Simulation summary

Q: What does transition-state theory on rev-vdW-DF2//r2SCAN+rVV10 give for the reaction O-H* + Ru(cymene)(chd) → O-Ru(cymene)(chd·H)* (Ru(cymene)(chd) = (1,3-cyclohexadiene)(p-cymene)ruthenium) on methylated amorphous SiO2 (a model of SiOCH), with 2.8 Si-CH3 and 1.4 OH per nm² (1.45 nm² cell, gas at 10 Pa) (remark: this method missed its lab check on sticking probabilities; a lower path may exist; one patch of a glass that a learned potential made; the product can fall back, so it assumes a further step that takes 1 s; the slab may have a lower form)?
A: The base-10 logarithm of the per-site net rate in s⁻¹ at 150 °C, assuming no competing reactions is -12.0, the base-10 logarithm of the per-site net rate in s⁻¹ at 250 °C, assuming no competing reactions is -12.8, the base-10 logarithm of the per-site net rate in s⁻¹ at 350 °C, assuming no competing reactions is -13.4 and the base-10 logarithm of the per-site net rate in s⁻¹ at 450 °C, assuming no competing reactions is -13.7.